First-principles data

With r2SCAN+rVV10, we obtain for Fm-3m Ag(110) on P212121 Ag2SiO3(001) a smallest cross-interface atomic separation of 2.23 angstrom and a dipole-induced potential shift at the interface of -0.144 eV. With r2SCAN+rVV10, we obtain for Pbca PdSe2(001) on P4/nmm AgLaOS(001) a smallest cross-interface atomic separation of 2.75 angstrom. With r2SCAN+rVV10, we obtain for NbRu(101) (P4/mmm) grown on BiAlO₃(112̄0) (R3c) a smallest cross-interface atomic separation of 2.03 angstrom and a dipole-induced potential shift at the interface of -0.292 eV. Calculations on Fd-3m LiGa(111) on I222 Ag2BaSnSe4(100) with r2SCAN+rVV10 yield a smallest cross-interface atomic separation of 2.44 angstrom and a dipole-induced potential shift at the interface of -1.68 eV. With r2SCAN+rVV10, we obtain for Fm-3m Al(100) on Imma Zn2SnO4(001) [spinel (100)] a smallest cross-interface atomic separation of 1.76 angstrom and a dipole-induced potential shift at the interface of 0.338 eV. Calculations on Pnnm PtO2(100) on Pn-3m SiC2N4(100), fit 2 with r2SCAN+rVV10 yield a smallest cross-interface atomic separation of 1.68 angstrom. With r2SCAN+rVV10, we obtain for LaRh(010) (Cmcm) grown on SrO(100) (Fm3̄m) a smallest cross-interface atomic separation of 2.22 angstrom and a dipole-induced potential shift at the interface of 2.19 eV. With r2SCAN+rVV10, we obtain for NiGe(101) (Pnma) grown on CsPbCl₃(110) (Pm3̄m) a smallest cross-interface atomic separation of 2.20 angstrom and a dipole-induced potential shift at the interface of 0.358 eV. Calculations on Ag(100) (Fm3̄m) grown on CaSnO₃(010) (Pnma) with r2SCAN+rVV10 yield a smallest cross-interface atomic separation of 2.28 angstrom and a dipole-induced potential shift at the interface of -0.278 eV. With r2SCAN+rVV10, we obtain for Pt(100) (Fm3̄m) grown on Bi₂S₃(100) (Pnma), lattice match 2 a smallest cross-interface atomic separation of 2.26 angstrom and a dipole-induced potential shift at the interface of 1.06 eV. Calculations on Sm(0001) (P6₃/mmc) grown on BaF₂(110) (Fm3̄m), lattice match 3 with r2SCAN+rVV10 yield a smallest cross-interface atomic separation of 2.29 angstrom and a dipole-induced potential shift at the interface of 2.12 eV. With r2SCAN+rVV10, we obtain for MoO₂(101) (P4₂/mnm) grown on Pb₂O₃(102̄) (P2₁/c) a smallest cross-interface atomic separation of 1.70 angstrom and a dipole-induced potential shift at the interface of -0.643 eV. With r2SCAN+rVV10, we obtain for YNi₂(111) (Fd3̄m) grown on CaPdF₆(011̄2) (R3̄) a smallest cross-interface atomic separation of 1.97 angstrom. With r2SCAN+rVV10, we obtain for Cu(100) (Fm3̄m) grown on SnO₂(100) (P4₂/mnm) a smallest cross-interface atomic separation of 1.94 angstrom and a dipole-induced potential shift at the interface of -1.50 eV. With r2SCAN+rVV10, we obtain for Ti(101̄0) (P6₃/mmc) grown on SiO₂(011̄1) (P3₂21) a smallest cross-interface atomic separation of 2.03 angstrom. Calculations on R-3m Y2C(0001) on R-3m MgAl2Se4(0001) with r2SCAN+rVV10 yield a smallest cross-interface atomic separation of 2.88 angstrom and a dipole-induced potential shift at the interface of 0.0277 eV.